Computed values

crystal	symmetry	system	theory	remark	result
Si₃N₄	P6₃/m	β-Si₃N₄ prototype, balanced biaxial tensile strain in (112̄0), Poisson relaxation allowed along the normal	r2SCAN	-	average biaxial true stress at 12% equibiaxial strain 42.6 GPa; average biaxial true stress at 14% equibiaxial strain 46.4 GPa; average biaxial true stress at 16% equibiaxial strain 49.5 GPa
Cu	Fm-3m	in biaxial tension in (111), equal strains in the plane, free along its normal	r2SCAN	past the first instability in r2SCAN	average biaxial true stress at 12% equibiaxial strain 15.9 GPa; average biaxial true stress at 14% equibiaxial strain 15.9 GPa; average biaxial true stress at 16% equibiaxial strain 15.7 GPa; average biaxial true stress at 18% equibiaxial strain 14.9 GPa
CoSi₂	Fm3̄m	C1 (fluorite) structure, balanced biaxial tensile strain in (110), out-of-plane lattice spacing relaxed	RPBE	past the first instability in r2SCAN	average biaxial true stress at 6% equibiaxial strain 9.12 GPa; average biaxial true stress at 8% equibiaxial strain 11.4 GPa; average biaxial true stress at 10% equibiaxial strain 14.7 GPa; average biaxial true stress at 12% equibiaxial strain 16.9 GPa; average biaxial true stress at 12.5% equibiaxial strain 17.1 GPa; average biaxial true stress at 13% equibiaxial strain 17.0 GPa
Al₂O₃	R3̄c	α-Al2O3 structure type, biaxial tension, ε_xx = ε_yy, σ_zz = 0, z ⊥ (0001)	r2SCAN	past the first instability in r2SCAN	average biaxial true stress at 21% equibiaxial strain 53.5 GPa; average biaxial true stress at 22% equibiaxial strain 53.0 GPa
Al	Fm3̄m	biaxial tension, ε_xx = ε_yy, σ_zz = 0, z ⊥ (110)	RPBE	past the first instability in r2SCAN	average biaxial true stress at 26% equibiaxial strain 10.4 GPa
GaN	P6₃mc	wurtzite, equibiaxial tensile strain in the (112̄0) plane, out-of-plane stress relaxed	RPBE	past the first instability in r2SCAN	average biaxial true stress at 14% equibiaxial strain 27.1 GPa; average biaxial true stress at 16% equibiaxial strain 26.9 GPa; average biaxial true stress at 18% equibiaxial strain 25.6 GPa
SiO₂	P3₁21	low-quartz structure, stretched by the same strain along both in-plane axes of (0001), thickness free to change	PBEsol	-	average biaxial true stress at 32% equibiaxial strain 44.0 GPa
C	Fd3̄m	biaxial tension, ε_xx = ε_yy, σ_zz = 0, z ⊥ (111)	r2SCAN	-	average biaxial true stress at 0.8% equibiaxial strain 9.92 GPa; average biaxial true stress at 2% equibiaxial strain 23.5 GPa; average biaxial true stress at 4% equibiaxial strain 42.8 GPa; average biaxial true stress at 6% equibiaxial strain 58.3 GPa; average biaxial true stress at 8% equibiaxial strain 70.7 GPa; average biaxial true stress at 10% equibiaxial strain 80.2 GPa
TaN	P6̄m2	structure type WC, equal biaxial tensile strain parallel to (0001), stress-free along the normal	r2SCAN	-	average biaxial true stress at 12% equibiaxial strain 60.2 GPa; average biaxial true stress at 14% equibiaxial strain 64.2 GPa
MoSi₂	I4/mmm	C11b phase, (110) equibiaxial tensile strain, relaxed along the plane normal	RPBE	past the first instability in r2SCAN	average biaxial true stress at 10% equibiaxial strain 28.5 GPa; average biaxial true stress at 12% equibiaxial strain 30.1 GPa; average biaxial true stress at 14% equibiaxial strain 30.9 GPa; average biaxial true stress at 16% equibiaxial strain 30.6 GPa; average biaxial true stress at 18% equibiaxial strain 28.8 GPa
Ge	Fd3̄m	biaxial tension, ε_xx = ε_yy, σ_zz = 0, z ⊥ (111)	RPBE	-	average biaxial true stress at 24% equibiaxial strain 9.30 GPa
TiSi₂	Fddd	C54 structure, axes b < a < c, in biaxial tension in (010), equal strains in the plane, free along its normal	r2SCAN	past the first instability in r2SCAN	average biaxial true stress at 10% equibiaxial strain 19.9 GPa; average biaxial true stress at 12% equibiaxial strain 20.4 GPa; average biaxial true stress at 14% equibiaxial strain 20.6 GPa; average biaxial true stress at 16% equibiaxial strain 20.5 GPa; average biaxial true stress at 18% equibiaxial strain 20.2 GPa; average biaxial true stress at 20% equibiaxial strain 19.9 GPa
LiNbO3	R3c	LiNbO3-type structure, in biaxial tension in (10-10), equal strains in the plane, free along its normal	PBEsol	-	average biaxial true stress at 8% equibiaxial strain 9.93 GPa; average biaxial true stress at 8.5% equibiaxial strain 9.81 GPa; average biaxial true stress at 9% equibiaxial strain 9.47 GPa; average biaxial true stress at 10% equibiaxial strain 8.70 GPa
Si	Fd-3m	in biaxial tension in (100), equal strains in the plane, free along its normal	r2SCAN	-	average biaxial true stress at 12% equibiaxial strain 14.7 GPa; average biaxial true stress at 14% equibiaxial strain 15.9 GPa; average biaxial true stress at 16% equibiaxial strain 16.7 GPa; average biaxial true stress at 18% equibiaxial strain 17.0 GPa; average biaxial true stress at 18.5% equibiaxial strain 17.0 GPa; average biaxial true stress at 19% equibiaxial strain 16.9 GPa
NiAl	Pm-3m	in biaxial tension in (111), equal strains in the plane, free along its normal	PBEsol	past the first instability in r2SCAN	average biaxial true stress at 22% equibiaxial strain 29.2 GPa; average biaxial true stress at 24% equibiaxial strain 28.5 GPa